{"formula": "chromium tetraboride (CrB4)", "sg": "Immm", "case": "(001) face, 2 B termination above Cr", "xc": "r2SCAN", "vertical relaxation of surface boron (negative towards the centre of the slab) [Å]": -0.05}
{"formula": "HfTiN2", "sg": "P4/mmm", "case": "(110) face, HfTiN2 termination above HfTiN2", "xc": "r2SCAN", "vertical relaxation of surface hafnium (negative towards the centre of the slab) [Å]": -0.06, "vertical relaxation of surface titanium (negative towards the centre of the slab) [Å]": -0.21, "vertical relaxation of surface nitrogen (negative towards the centre of the slab) [Å]": 0.03}
{"formula": "perovskite SmTiO3", "case": "(010) face, a half layer of SmO termination above O", "xc": "r²SCAN+U", "vertical relaxation of surface samarium (negative towards the centre of the slab) [Å]": -0.31, "vertical relaxation of surface oxygen (negative towards the centre of the slab) [Å]": -0.11}
{"formula": "SrCu3O4", "sg": "P4/mmm", "case": "(001) face, a half layer of Sr termination above Cu3O4", "xc": "r2SCAN", "vertical relaxation of surface strontium (negative towards the centre of the slab) [Å]": -0.24}